Crystal & Symmetry & Functional & Result \\
\hline
Ni$_6$YZn$_6$ & Immm, orthorhombic & r2SCAN & Y 4d PDOS at E$_F$ (states/eV/Y atom) 0.71; Ni 3d PDOS at E$_F$ (states/eV/Ni atom) 0.52; Zn 3d PDOS at E$_F$ (states/eV/Zn atom) 0.012 \\
La2IrS5 & Pbam & r2SCAN & La 5d PDOS at E$_F$ (states/eV/La atom) 0.050; La 4f PDOS at E$_F$ (states/eV/La atom) 0.027; Ir 5d PDOS at E$_F$ (states/eV/Ir atom) 1.18; S 3p PDOS at E$_F$ (states/eV/S atom) 0.37 \\
AuPd$_6$Sb & P$\bar{6}$m2, hexagonal & r2SCAN & Pd 4d PDOS at E$_F$ (states/eV/Pd atom) 0.44; Au 5d PDOS at E$_F$ (states/eV/Au atom) 0.20; Sb 5s PDOS at E$_F$ (states/eV/Sb atom) 0.16; Sb 5p PDOS at E$_F$ (states/eV/Sb atom) 0.21 \\
Ag$_3$AmS$_3$ & R$\bar{3}$, rhombohedral & r2SCAN & Ag 4d PDOS at E$_F$ (states/eV/Ag atom) 0.067; Am 6d PDOS at E$_F$ (states/eV/Am atom) 0.040; Am 5f PDOS at E$_F$ (states/eV/Am atom) 1.96; S 3p PDOS at E$_F$ (states/eV/S atom) 0.26 \\
CaMoP$_2$Ru & I$\bar{4}$m2, tetragonal & r2SCAN & Ca 3d PDOS at E$_F$ (states/eV/Ca atom) 0.23; Mo 4d PDOS at E$_F$ (states/eV/Mo atom) 1.06; Ru 4d PDOS at E$_F$ (states/eV/Ru atom) 0.77; P 3p PDOS at E$_F$ (states/eV/P atom) 0.12 \\
AlCNbTi$_2$ & P4/mmm, tetragonal & r2SCAN & Ti 3d PDOS at E$_F$ (states/eV/Ti atom) 0.46; Nb 4d PDOS at E$_F$ (states/eV/Nb atom) 0.33; Al 3p PDOS at E$_F$ (states/eV/Al atom) 0.019; C 2p PDOS at E$_F$ (states/eV/C atom) 0.030 \\
Nb$_2$RhZn & Pmmm, orthorhombic & r2SCAN & Nb 4d PDOS at E$_F$ (states/eV/Nb atom) 0.80; Rh 4d PDOS at E$_F$ (states/eV/Rh atom) 0.32; Zn 3d PDOS at E$_F$ (states/eV/Zn atom) 0.019 \\
Ca$_2$CoO$_6$Rh & P$\bar{1}$, triclinic & r2SCAN+U & Ca 3d PDOS at E$_F$ (states/eV/Ca atom) 0.028; Co 3d PDOS at E$_F$ (states/eV/Co atom) 0.096; Rh 4d PDOS at E$_F$ (states/eV/Rh atom) 1.02; O 2p PDOS at E$_F$ (states/eV/O atom) 0.18 \\
CoSc$_4$Zr & P4/mmm, tetragonal & r2SCAN & Sc 3d PDOS at E$_F$ (states/eV/Sc atom) 0.89; Zr 4d PDOS at E$_F$ (states/eV/Zr atom) 1.10; Co 3d PDOS at E$_F$ (states/eV/Co atom) 0.17 \\
platinum (Pt) & Fm$\bar{3}$m, cubic & r2SCAN & Pt 5d PDOS at E$_F$ (states/eV/Pt atom) 1.86 \\
La4CSe2S & P2/m & r2SCAN+rVV10 & La 5d PDOS at E$_F$ (states/eV/La atom) 0.51; La 4f PDOS at E$_F$ (states/eV/La atom) 0.075; C 2p PDOS at E$_F$ (states/eV/C atom) 0.095; Se 4p PDOS at E$_F$ (states/eV/Se atom) 0.062; S 3p PDOS at E$_F$ (states/eV/S atom) 0.033 \\
HfRh$_2$Y$_2$ & P4/mbm, tetragonal & r2SCAN & Y 4d PDOS at E$_F$ (states/eV/Y atom) 0.74; Hf 5d PDOS at E$_F$ (states/eV/Hf atom) 1.08; Rh 4d PDOS at E$_F$ (states/eV/Rh atom) 0.28 \\
AlCaCuPd & R3m, rhombohedral & r2SCAN & Ca 3d PDOS at E$_F$ (states/eV/Ca atom) 0.30; Pd 4d PDOS at E$_F$ (states/eV/Pd atom) 0.19; Cu 3d PDOS at E$_F$ (states/eV/Cu atom) 0.10; Al 3p PDOS at E$_F$ (states/eV/Al atom) 0.88 \\
GaS$_2$Te$_3$Y$_6$ & C2/m, monoclinic & r2SCAN+rVV10 & Y 4d PDOS at E$_F$ (states/eV/Y atom) 0.63; Ga 4s PDOS at E$_F$ (states/eV/Ga atom) 0.006; Ga 4p PDOS at E$_F$ (states/eV/Ga atom) 0.21; Te 5s PDOS at E$_F$ (states/eV/Te atom) 0.005; Te 5p PDOS at E$_F$ (states/eV/Te atom) 0.093; S 3p PDOS at E$_F$ (states/eV/S atom) 0.050 \\
Hf$_3$OZr & Cm, monoclinic & r2SCAN & Hf 5d PDOS at E$_F$ (states/eV/Hf atom) 0.58; Zr 4d PDOS at E$_F$ (states/eV/Zr atom) 0.65; O 2p PDOS at E$_F$ (states/eV/O atom) 0.030 \\
RhPtSn4 & P4/mmm & r2SCAN & Rh 4d PDOS at E$_F$ (states/eV/Rh atom) 0.24; Pt 5d PDOS at E$_F$ (states/eV/Pt atom) 0.13; Sn 5s PDOS at E$_F$ (states/eV/Sn atom) 0.062; Sn 5p PDOS at E$_F$ (states/eV/Sn atom) 0.22 \\
AuCu$_6$Pd$_{12}$ & R$\bar{3}$, rhombohedral & r2SCAN & Pd 4d PDOS at E$_F$ (states/eV/Pd atom) 1.33; Cu 3d PDOS at E$_F$ (states/eV/Cu atom) 0.33; Au 5d PDOS at E$_F$ (states/eV/Au atom) 0.34 \\
In$_7$Pt$_2$Sr & I4/mmm, tetragonal & r2SCAN & Sr 4d PDOS at E$_F$ (states/eV/Sr atom) 0.64; Pt 5d PDOS at E$_F$ (states/eV/Pt atom) 0.23; In 5s PDOS at E$_F$ (states/eV/In atom) 0.065; In 5p PDOS at E$_F$ (states/eV/In atom) 0.43 \\
Bi$_4$Ca$_2$HfY & P2/m, monoclinic & r2SCAN+rVV10 & Ca 3d PDOS at E$_F$ (states/eV/Ca atom) 0.14; Y 4d PDOS at E$_F$ (states/eV/Y atom) 0.19; Hf 5d PDOS at E$_F$ (states/eV/Hf atom) 0.20; Bi 6s PDOS at E$_F$ (states/eV/Bi atom) 0.003; Bi 6p PDOS at E$_F$ (states/eV/Bi atom) 0.37 \\
Ga$_7$PdSr$_2$ & P$\bar{4}$m2, tetragonal & r2SCAN & Sr 4d PDOS at E$_F$ (states/eV/Sr atom) 0.28; Pd 4d PDOS at E$_F$ (states/eV/Pd atom) 0.24; Ga 4s PDOS at E$_F$ (states/eV/Ga atom) 0.048; Ga 4p PDOS at E$_F$ (states/eV/Ga atom) 0.26 \\
Au$_6$CaIn$_5$ & C2/m, monoclinic & r2SCAN & Ca 3d PDOS at E$_F$ (states/eV/Ca atom) 0.33; Au 5d PDOS at E$_F$ (states/eV/Au atom) 0.073; In 5s PDOS at E$_F$ (states/eV/In atom) 0.12; In 5p PDOS at E$_F$ (states/eV/In atom) 0.47 \\
Ni$_7$PdRh$_2$ & P$\bar{1}$, triclinic & r2SCAN & Ni 3d PDOS at E$_F$ (states/eV/Ni atom) 1.04; Rh 4d PDOS at E$_F$ (states/eV/Rh atom) 0.79; Pd 4d PDOS at E$_F$ (states/eV/Pd atom) 0.44 \\
As$_4$Mn$_5$ & I4/m, tetragonal & r2SCAN & Mn 3d PDOS at E$_F$ (states/eV/Mn atom) 0.54; As 4s PDOS at E$_F$ (states/eV/As atom) 0.023; As 4p PDOS at E$_F$ (states/eV/As atom) 0.39 \\
Nb$_4$TaV & P$\bar{3}$m1, trigonal & r2SCAN & Ta 5d PDOS at E$_F$ (states/eV/Ta atom) 0.71; Nb 4d PDOS at E$_F$ (states/eV/Nb atom) 0.89; V 3d PDOS at E$_F$ (states/eV/V atom) 0.94 \\
IrNi$_4$Pd & P4/mmm, tetragonal & r2SCAN & Ni 3d PDOS at E$_F$ (states/eV/Ni atom) 1.49; Ir 5d PDOS at E$_F$ (states/eV/Ir atom) 1.12; Pd 4d PDOS at E$_F$ (states/eV/Pd atom) 0.76 \\
Al$_3$Ca$_3$IrSi$_2$ & P$\bar{6}$2m, hexagonal & r2SCAN & Ca 3d PDOS at E$_F$ (states/eV/Ca atom) 0.54; Ir 5d PDOS at E$_F$ (states/eV/Ir atom) 0.57; Al 3p PDOS at E$_F$ (states/eV/Al atom) 0.72; Si 3p PDOS at E$_F$ (states/eV/Si atom) 0.56 \\
AgAl$_3$Ti$_2$ & R$\bar{3}$m, rhombohedral & r2SCAN & Ti 3d PDOS at E$_F$ (states/eV/Ti atom) 0.82; Ag 4d PDOS at E$_F$ (states/eV/Ag atom) 0.046; Al 3p PDOS at E$_F$ (states/eV/Al atom) 0.14 \\
Np$_2$Se$_5$ & P4$_2$/nmc, tetragonal & r2SCAN & Np 6d PDOS at E$_F$ (states/eV/Np atom) 0.11; Np 5f PDOS at E$_F$ (states/eV/Np atom) 1.42; Se 4p PDOS at E$_F$ (states/eV/Se atom) 0.30 \\
GaMnZr & Amm2, orthorhombic & r2SCAN & Zr 4d PDOS at E$_F$ (states/eV/Zr atom) 0.95; Mn 3d PDOS at E$_F$ (states/eV/Mn atom) 0.59; Ga 4s PDOS at E$_F$ (states/eV/Ga atom) 0.028; Ga 4p PDOS at E$_F$ (states/eV/Ga atom) 0.20 \\
LaCeCu2Bi2Sb2 & No. 99 & r2SCAN+rVV10 & La 5d PDOS at E$_F$ (states/eV/La atom) 0.21; La 4f PDOS at E$_F$ (states/eV/La atom) 0.086; Ce 5d PDOS at E$_F$ (states/eV/Ce atom) 0.19; Ce 4f PDOS at E$_F$ (states/eV/Ce atom) 0.96; Cu 3d PDOS at E$_F$ (states/eV/Cu atom) 0.071; Bi 6s PDOS at E$_F$ (states/eV/Bi atom) 0.037 \\
Cu$_8$La$_3$Zn & P3m1, trigonal & r2SCAN & La 5d PDOS at E$_F$ (states/eV/La atom) 1.15; La 4f PDOS at E$_F$ (states/eV/La atom) 0.15; Cu 3d PDOS at E$_F$ (states/eV/Cu atom) 0.11; Zn 3d PDOS at E$_F$ (states/eV/Zn atom) 0.009 \\
CaZn$_{13}$ & Fm$\bar{3}$c, cubic & r2SCAN & Ca 3d PDOS at E$_F$ (states/eV/Ca atom) 0.36; Zn 3d PDOS at E$_F$ (states/eV/Zn atom) 0.004 \\